Relaxed structures from a DFT study of a free-standing (101) film of 8 cation layers cut from polar orthorhombic (Pca21) Hf0.5Zr0.5O2; polar axis c, Hf and Zr in alternate planes, with 3 × (O replaced by 2 F) on each face per 37 Å² cell

They can include metastable forms, forms that only their symmetry keeps from distorting, and reference structures, such as a clean host or a free molecule. Many lattices were held, and may come from another functional. Learned potentials proposed many of the starting structures, and made any amorphous part.

A film (12 F, 8 Hf, 26 O and 8 Zr atoms), relaxed in r2SCAN+rVV10:
54
Lattice="5.0387 0 0 0 7.3042 0 0 0 30.5" pbc="T T F"
F 1.412 4.205 6.977
F 1.11 7.225 7.204
F 4.094 0.807 8.71
Zr 1.211 4.069 8.836
F 2.586 5.74 8.875
O 1.844 2.133 9.017
F 4.319 3.363 9.003
Hf 0.989 0.257 9.063
O 0.171 5.741 9.694
Zr 3.415 2.041 10.484
O 2.438 0.103 10.738
O 2.304 3.981 10.711
O 0.144 1.187 10.875
Hf 3.535 5.672 10.874
F 4.689 3.852 11.532
O 2.693 2.055 12.426
O 4.648 6.386 12.419
Zr 1.19 0.335 12.594
O 2.312 5.576 12.668
Hf 1.41 3.69 12.774
O 0.314 2.045 13.39
O 2.388 0.245 14.301
O 0.311 4.541 14.296
Zr 3.703 5.716 14.324
O 2.682 3.658 14.47
Hf 3.709 1.824 14.615
O 4.86 0.041 14.937
O 2.694 5.733 16.119
O 4.778 2.552 16.176
Zr 1.307 3.815 16.196
Hf 1.329 7.274 16.345
O 2.401 1.736 16.361
O 0.258 5.468 16.858
O 2.576 3.804 17.759
O 0.159 0.578 17.895
Zr 3.699 1.99 18.161
Hf 3.71 5.409 18.166
O 2.611 7.205 18.253
O 4.917 3.615 18.642
Zr 1.192 0.097 19.764
O 2.3 2.11 19.756
O 4.788 5.954 19.852
O 2.345 5.164 20.001
O 4.836 1.568 20.255
Hf 0.983 3.674 20.308
F 3.98 3.637 21.205
O 2.349 0.021 21.475
Zr 3.613 5.691 21.714
Hf 3.445 1.679 21.776
F 0.645 4.994 21.968
F 1.629 2.696 22.062
F 4.678 0.045 22.337
F 3.09 5.046 23.399
F 3.908 2.221 23.523

A film (12 F, 8 Hf, 26 O and 8 Zr atoms), relaxed in r2SCAN+rVV10:
54
Lattice="5.0387 0 0 0 7.3042 0 0 0 31" pbc="T T F"
F 1.42 4.253 6.987
F 1.118 7.249 7.208
F 4.106 0.858 8.704
Zr 1.225 4.12 8.847
F 2.605 5.779 8.889
O 1.858 2.179 9.013
F 4.332 3.416 9.014
Hf 0.997 0.306 9.063
O 0.187 5.794 9.723
Zr 3.424 2.089 10.483
O 2.454 0.146 10.733
O 2.312 4.02 10.72
O 0.157 1.241 10.867
Hf 3.547 5.712 10.899
F 4.688 3.901 11.548
O 2.698 2.091 12.428
O 4.625 6.466 12.461
Zr 1.218 0.358 12.567
O 2.298 5.61 12.675
Hf 1.395 3.72 12.797
O 0.306 2.046 13.396
O 2.344 0.29 14.306
O 0.274 4.564 14.297
Zr 3.674 5.758 14.374
O 2.649 3.673 14.474
Hf 3.685 1.849 14.579
O 4.769 0.089 15.089
O 2.536 5.703 16.047
O 4.703 2.625 16.169
Zr 1.292 3.867 16.214
O 2.309 1.794 16.366
Hf 1.274 7.266 16.456
O 0.143 5.474 16.876
O 2.392 3.947 17.936
Zr 3.668 1.951 18.012
O 0.219 0.632 18.11
O 2.653 7.11 18.219
Hf 3.786 5.37 18.361
O 4.833 3.484 18.731
O 2.379 2.04 19.519
O 0.124 5.812 19.793
Zr 1.396 0.152 19.933
Hf 1.255 3.637 20.134
O 2.694 5.168 20.305
O 0.323 1.666 20.797
F 3.223 0.271 20.998
O 5.011 3.983 21.712
Zr 4.064 5.772 21.849
F 0.968 6.668 21.926
F 2.44 2.825 21.987
Hf 4.267 2.137 22.38
F 4.039 0.243 23.179
F 3.1 5.015 23.304
F 0.088 2.514 24.013

A film (12 F, 8 Hf, 26 O and 8 Zr atoms), relaxed in r2SCAN+rVV10:
54
Lattice="5.0387 0 0 0 7.3042 0 0 0 30.6" pbc="T T F"
F 1.279 4.082 6.987
F 1.261 0.039 7.115
F 4.372 0.987 8.897
Zr 1.252 4.174 8.864
Hf 1.292 0.187 8.984
F 4.272 3.547 9.006
O 2.554 5.758 8.957
O 1.929 2.152 9.141
O 0.2 5.896 9.724
Zr 3.496 2.214 10.523
O 2.623 0.19 10.842
O 2.254 3.952 10.781
Hf 3.548 5.568 10.753
F 0.302 1.215 11.033
O 4.68 3.882 11.532
F 4.715 6.518 12.439
O 2.72 2.082 12.498
Zr 1.481 0.367 12.653
Hf 1.301 3.721 12.72
O 2.374 5.627 12.698
O 0.386 2.002 13.457
O 0.334 4.605 14.32
O 2.473 0.254 14.382
Zr 3.684 5.684 14.431
O 2.708 3.678 14.547
Hf 3.777 1.867 14.669
O 4.882 0.02 15.015
O 4.814 2.571 16.242
Zr 1.356 3.82 16.226
O 2.693 5.737 16.192
O 2.428 1.731 16.424
Hf 1.316 7.287 16.434
O 0.266 5.452 16.936
O 2.574 3.802 17.825
O 0.168 0.588 17.981
Zr 3.691 1.988 18.232
Hf 3.723 5.397 18.253
O 2.621 7.197 18.331
O 4.894 3.608 18.754
O 2.318 2.1 19.835
Zr 1.209 0.083 19.851
O 4.784 5.965 19.936
O 2.345 5.152 20.081
O 4.868 1.559 20.366
Hf 0.989 3.647 20.398
F 3.982 3.625 21.297
O 2.359 0.013 21.561
Zr 3.615 5.677 21.798
Hf 3.466 1.665 21.872
F 0.651 4.979 22.045
F 1.652 2.683 22.153
F 4.677 0.023 22.446
F 3.087 5.037 23.484
F 3.939 2.217 23.613

A film (12 F, 8 Hf, 26 O and 8 Zr atoms), relaxed in r2SCAN+rVV10:
54
Lattice="5.0387 0 0 0 7.3042 0 0 0 30.9" pbc="T T F"
F 0.976 4.226 7.023
F 1.359 7.226 7.105
F 4.302 0.983 8.748
Hf 1.159 0.235 8.946
Zr 1.062 4.085 8.904
F 2.577 5.694 8.87
O 1.864 2.151 9.021
O 4.282 3.653 9.491
O 0.218 5.943 9.731
Zr 3.359 2.15 10.455
O 2.512 0.076 10.684
O 2.134 3.955 10.829
Hf 3.604 5.553 10.847
F 0.262 1.32 10.933
F 4.592 3.974 11.948
O 2.757 2.008 12.422
O 4.709 6.501 12.395
Zr 1.377 0.264 12.636
O 2.394 5.582 12.695
Hf 1.487 3.663 12.865
O 0.424 1.983 13.418
O 2.505 0.227 14.344
Zr 3.818 5.697 14.324
O 0.463 4.567 14.42
O 2.824 3.615 14.491
Hf 3.862 1.784 14.671
O 4.973 7.293 15.04
O 2.845 5.701 16.12
O 4.94 2.508 16.222
Zr 1.475 3.798 16.255
O 2.542 1.7 16.406
Hf 1.466 7.227 16.418
O 0.485 5.432 17.036
O 2.812 3.772 17.747
O 0.382 0.565 18.038
Zr 3.806 1.945 18.17
Hf 3.923 5.334 18.319
O 2.873 7.179 18.27
O 0.033 3.506 18.785
O 2.424 2.081 19.78
Zr 1.49 7.236 19.808
O 2.466 5.205 19.897
O 4.995 5.833 20.09
F 4.955 1.402 20.354
Hf 1.139 3.686 20.461
O 2.559 0.039 21.497
O 4.323 3.614 21.493
Zr 3.669 5.594 21.898
Hf 3.611 1.739 22.025
F 1.675 2.459 22.13
F 1.651 4.898 22.159
F 4.837 0.035 22.382
F 3.808 5.284 23.745
F 3.725 1.966 23.877

A film (12 F, 8 Hf, 26 O and 8 Zr atoms), relaxed in r2SCAN+rVV10:
54
Lattice="5.0387 0 0 0 7.3042 0 0 0 30.6" pbc="T T F"
F 1.409 0.111 7.048
F 1.427 4.018 7.011
F 4.184 3.342 8.648
F 4.323 0.866 8.723
F 2.557 5.732 8.741
Hf 1.226 0.121 8.913
Zr 1.107 3.998 8.862
O 1.802 2.053 9.182
O 0.146 5.764 9.429
Zr 3.506 2.121 10.377
O 2.375 4.05 10.573
O 2.608 0.017 10.716
Hf 3.731 5.544 10.816
F 0.167 0.795 10.913
O 4.891 3.583 11.035
O 2.721 2.214 12.274
O 0.079 5.869 12.292
Hf 1.288 3.745 12.536
Zr 1.455 0.184 12.639
O 2.589 5.444 12.677
O 0.43 1.87 13.176
O 3.075 0.318 13.899
O 0.071 4.014 14.279
Zr 3.918 5.691 14.269
Hf 3.861 2.103 14.387
O 2.569 3.677 14.501
O 0.564 6.932 14.544
O 0.032 1.985 16.063
Zr 1.319 3.581 16.149
O 3.005 6.046 16.055
O 2.569 1.632 16.256
Hf 1.358 7.288 16.358
O 0.447 5.355 16.641
O 2.901 3.81 17.397
O 5.03 0.198 17.901
Hf 3.917 5.486 17.945
Zr 3.753 1.94 18.032
O 0.134 3.491 18.33
O 2.523 7.094 18.286
O 2.34 2.117 19.573
F 2.568 4.878 19.643
Zr 1.14 0.09 19.783
O 5.024 5.637 19.858
O 4.865 1.633 20.015
Hf 0.923 3.551 20.206
O 2.608 7.213 21.164
O 4.249 3.614 21.393
Hf 3.548 1.682 21.663
Zr 3.676 5.538 21.725
F 1.679 4.817 21.84
F 1.62 2.361 21.92
F 4.997 7.272 21.863
F 3.819 1.673 23.524
F 3.847 5.538 23.589
